Calculated properties

compound & symmetry & system & method & remark & result \\
\hline
Hf$_3$Ta$_2$Ge$_3$ & P6$_3$/mcm & - & r²SCAN & - & net magnetic moment μ 0.00 μB per atom \\
Bi2OTe2 & P4/nmm & - & the single-layer tool (HSE06, on r2SCAN+rVV10's structure) & - & E$_g$ (HSE06, freestanding monolayer) 0.86 eV \\
Sc$_2$PtGe & Fm-3m & - & r²SCAN & - & net magnetic moment μ 0.00 μB per atom \\
HfZrO & P-31m & - & r²SCAN & - & ρ 10.16 g/cm³; energy relative to competing phases 17 meV atom⁻¹; atomisation energy per atom 6.91 eV/atom; D(E$_F$) 0.27 per eV per atom \\
Sr2Cu6P5 & I4/mmm & face: (1 0 7) & r²SCAN & - & surface energy of the most stable (107) termination 0.59 J/m2; electron work function ϕ of the (107) facet in its energetically favoured termination 3.78 eV \\
YCuSb2 & P4/nmm & (112) surface & r²SCAN & on (112), C next to Y, H to Cu and Y & energy barrier for CH$_4$ dissociation from the molecularly adsorbed state (r²SCAN) 1.85 eV; E$_a$(CH$_4$(g) dissociative adsorption, r2SCAN) 1.613 eV; TS energy for CH$_4$ bond scission calculated with the r2SCAN meta-GGA 1.61 eV \\
ordered Cd$_{0.125}$Zn$_{0.875}$O & Cm & (021) slab & r²SCAN & - & specific surface energy 1.04 J/m2 \\
Zn$_3$BeSe$_4$ & P-43m & - & r2SCAN+rVV10 & - & cell volume per atom 21.0 Å3/atom \\
Hf$_6$PtBi$_2$ & P-62m & - & r²SCAN & - & net magnetic moment μ 0.00 μB per atom \\
V5C2 & C2/m & - & r²SCAN & - & ΔH$_f$ -0.43 eV/atom \\
In36RuTe17Se18 & Cm & - & r2SCAN+rVV10 & - & modulus of elasticity in shear 15 GPa; Young's modulus 38 GPa \\
GdPd3 & Pm-3m & (110) surface & r²SCAN & - & vacuum work function 3.95 eV \\
Y$_2$NiS & Cmcm & (010) slab & the study of adsorption in HSE06+D4 (starting from r2SCAN's structures) & - & H adsorption energy (HSE06+D4) -1.07 eV; adsorption energy E$_{ads}$ of CO calculated using HSE06 with the D4 dispersion correction -2.50 eV; ΔΔE_ads(H − CO) with the D4-corrected HSE06 hybrid functional 1.43 eV \\
ordered TiGe$_{0.25}$Si$_{0.75}$ & P2$_1$/m & - & the RPA on formation and cohesion (on r2SCAN's orbitals) & from hcp Ti & RPA formation energy -0.66 eV/atom \\
Mn2Te3O8 & C2/c & - & r2SCAN+U & - & ρ 4.99 g/cm³; energy relative to competing phases -18 meV atom⁻¹ \\
AgGaSeS & Cc & - & HSE06 & - & net magnetic moment μ 0.00 μB per atom \\
rosiaite-type SrSb$_2$O$_6$ & - & neutral O monovacancy & HSE06 & - & vacancy-induced change in total magnetic moment 0.00 μ_B \\
Sc$_3$Ir$_4$Zn & P4/mmm & - & LDA & - & modulus of elasticity in shear 90 GPa; Young's modulus 236 GPa \\
Au$_2$SnO$_3$ & P2$_1$2$_1$2$_1$ & - & HSE06 & - & calculated lowest direct bandgap 1.61 eV \\
Ca(VO)2(PO4)2 & Fdd2 & - & HSE06 & - & calculated band gap E$_g$ 3.40 eV \\
Ti$_3$C$_2$ & P-3m1 & - & r²SCAN & - & cell volume per atom 12.1 Å3/atom \\
DyAlO$_3$ perovskite & - & - & HSE06 & 4f levels left out & calculated lowest direct bandgap 7.45 eV \\
BaTm$_2$ZnO$_5$ & Pnma & - & a fit to the RPA's screening (on r2SCAN's bands) & - & range-separation parameter of the model dielectric function 1.43 Å⁻¹ \\
Ba$_8$Ti$_3$Nb$_4$O$_{24}$ & P-3m1 & - & HSE06 & - & calculated lowest direct bandgap 3.46 eV \\
LaZn$_5$ & P6/mmm & - & r2SCAN+rVV10 & - & calculated band gap E$_g$ 0.00 eV \\
Sr3CaTi4O12 & Pm & (121) surface & r²SCAN & - & specific surface energy 1.25 J/m2 \\
Ba4ZrAs4 & P-43n & - & r2SCAN+rVV10 & - & calculated band gap E$_g$ 1.39 eV \\
ordered GaTe$_{0.5}$S$_{2.5}$ & P1 & - & r2SCAN+rVV10 & - & bulk modulus K 24 GPa \\
Ce$_2$WC$_2$ & P4$_2$/mnm & - & r²SCAN & - & modulus of elasticity in shear 68 GPa; Young's modulus 173 GPa \\
alpha-Ti & P63/mmc & (10-11) surface & the study of adsorption in HSE06+D4 (starting from r2SCAN's structures) & - & H adsorption energy (HSE06+D4) -1.48 eV; adsorption energy E$_{ads}$ of OH calculated using HSE06 with the D4 dispersion correction -2.95 eV; ΔΔE_ads(H − OH) with the D4-corrected HSE06 hybrid functional 1.47 eV \\
cubic CdSe & F-43m & - & PBEsol & - & net magnetic moment μ 0.00 μB per atom \\
MgSnAsP & I2$_1$2$_1$2$_1$ & - & HSEsol & - & ΔH$_f$ -0.37 eV/atom \\